bismuth vanadium oxide (BiV₃O₉) (C222₁, no. 20), n-type conduction by r2SCAN+SOC (remark: The electrons are so heavy that they may hop rather than move in bands, which the calculation assumes) -> highest power factor over relaxation time (300 K) 4.8 ×10¹⁰ W/(m K² s), highest power factor over relaxation time (600 K) 5.0 ×10¹⁰ W/(m K² s), highest power factor over relaxation time (900 K) 4.7 ×10¹⁰ W/(m K² s)
Sc₃RuPt₂Ga₃ intermetallic (P6̄2m, no. 189) by PBEsol+SOC -> electron phonon coupling lambda 0.51, three lowest branches share of lambda 27 %, superconducting temperature 1.1 K, superconducting temperature anisotropic 1.2 K, superconducting temperature by McMillan's formula 1.3 K, superconducting temperature by Allen and Dynes formula 1.4 K
potassium praseodymium oxide (KPrO₂) (R3̄m, no. 166), p-type carriers by HSE -> highest power factor over relaxation time (300 K) 52 ×10¹⁰ W/(m K² s), highest power factor over relaxation time (600 K) 60 ×10¹⁰ W/(m K² s), highest power factor over relaxation time (900 K) 60 ×10¹⁰ W/(m K² s)
stannite Cu2ZnSiTe4 (I-42m), electrons by r2SCAN+SOC (remark: The undoped crystal's own electrons and holes change the coefficient by 10 μV/K or more up to 10¹⁸ per cm³ at 600 K and up to 10¹⁹ at 900 K, and the second set's often at heavier doping and lower temperature too. Those values hang on the gap, and on giving electrons and holes the same relaxation time. r2SCAN usually makes a gap too narrow. HSE06 gives these bands a gap of 0.84 eV) -> highest power factor over relaxation time (300 K) 4.3 ×10¹⁰ W/(m K² s), highest power factor over relaxation time (600 K) 16 ×10¹⁰ W/(m K² s), highest power factor over relaxation time (900 K) 29 ×10¹⁰ W/(m K² s)
yttrium copper oxide (Y₂CuO₄) (Cmce, no. 64) by r²SCAN (remark: has imaginary modes) -> most imaginary phonon frequency -25 cm-1, highest phonon frequency 622 cm-1
cesium chromium bromide (Cs₃Cr₂Br₉) (P6₃/mmc, no. 194), temperature: 300 K by r2SCAN+U+rVV10 -> cubic forces at classical thermal displacements percent of harmonic 22, four phonon percent of heat carrying phonons scattering 12, tunnelling percent of conductivity 20
hafnium selenide (Hf₂Se) (P6₃/mmc, no. 194) by PBEsol+SOC -> plasma energy 2.3 eV, root mean square Fermi speed 0.33 ×10⁶ m/s, states of both spins at Fermi level 0.38 per eV per atom, electron phonon coupling lambda 0.24, transport electron phonon coupling 0.26, phonon energy below which half of the transport coupling lies 12 meV
double perovskite Sr₂EuSbO₆ by r²SCAN -> nearest neighbours (Sb–O) 1.99 Å, nearest neighbours (Eu–O) 2.28 Å, nearest neighbours (Sr–O) 2.53 Å
indium phosphide (InP), p-type carriers by HSE06+SOC -> highest power factor over relaxation time (300 K) 13 ×10¹⁰ W/(m K² s), highest power factor over relaxation time (600 K) 40 ×10¹⁰ W/(m K² s), highest power factor over relaxation time (900 K) 73 ×10¹⁰ W/(m K² s)
FeBO₃ (Pnma, no. 62), temperature: 600 K by r2SCAN+U -> lattice thermal conductivity 5.5 W/(m K), isotopically pure lattice thermal conductivity 5.6 W/(m K), lattice thermal conductivity in 100 nm grains 4.5 W/(m K), lattice thermal diffusivity 1.4 mm²/s, isochoric heat capacity 3.79 MJ/(m³ K), heat capacity weighted anharmonic linewidth percent of frequency 3.1
calcium bismuth oxide (Ca₂Bi₂O₇) (Imma, no. 74), p-type carriers by r2SCAN+SOC (remark: The undoped crystal's own electrons and holes change the coefficient by 10 μV/K or more up to 10¹⁹ per cm³ at 900 K, and the second set's often at heavier doping and lower temperature too. Those values, of which some even have their sign reversed, hang on the gap, and on giving electrons and holes the same relaxation time. r2SCAN usually makes a gap too narrow. HSE06 gives these bands a gap of 1.93 eV) -> Seebeck coefficient at 600 K (doping 1e+18 per cm³) 807 μV/K, Seebeck coefficient at 600 K (doping 1e+19 per cm³) 610 μV/K, Seebeck coefficient at 600 K (doping 1e+20 per cm³) 412 μV/K, Seebeck coefficient at 600 K (doping 1e+21 per cm³) 215 μV/K
indium gallium arsenide (In₂GaAs₃) (I4̄m2, no. 119) by r2SCAN+rVV10 -> formation energy -0.4 eV/atom
GaGeSe (R-3m) by r2SCAN+rVV10 -> nearest neighbours (Ge–Ge) 2.39 Å, nearest neighbours (Ga–Ge) 2.42 Å, nearest neighbours (Ga–Se) 2.49 Å
CaGa₂As₂O₇ (R32, no. 155) by r²SCAN -> refractive indices for light polarised (across c) 1.821, refractive indices for light polarised (along c) 1.706
RbY(SeO₃)Cl₂ (P1̄, no. 2) by r²SCAN -> energy above hull 0.0 meV/atom, cohesive energy 4.54 eV/atom, density 3.19 g/cm³
chromium zirconium sulfide (Cr₂ZrS₄) (C2/m, no. 12) by r²SCAN -> vibrational free energy (50 K) 41 meV/atom, vibrational free energy (100 K) 39 meV/atom, vibrational free energy (200 K) 26 meV/atom, vibrational free energy (298 K) 3 meV/atom, vibrational free energy (600 K) -108 meV/atom, vibrational free energy (1000 K) -314 meV/atom